DFT results

Sr2LaN2Cl in P-3m1 | DFT (r2SCAN) (remark: without LO-TO splitting) | highest optical phonon frequency at Γ 469 1/cm
calcite-type AlBO3 | DFT (r2SCAN) (remark: without LO-TO splitting) | highest optical phonon frequency at Γ 1266 1/cm
NaSbTe2 in P63/mmc | DFT (r2SCAN) (remark: without LO-TO splitting) | highest optical phonon frequency at Γ 172 1/cm
ThV2O6(SeO3) in Pbcm | DFT (r2SCAN) (remark: without LO-TO splitting) | highest optical phonon frequency at Γ 1036 1/cm